Computed values

We ran ωB97X-D3(BJ) on the reactant complex of the gas-phase ligand exchange Zn(C2H5)2 + AlI3 → Zn(C2H5)I + Al(C2H5)I2 (singlet) and found that its bond order (Mayer) of the additional H···Al bonding interaction between the reactants is 0.15 and its sum of Hirshfeld charges on the atoms of the first reactant is 0.02 e.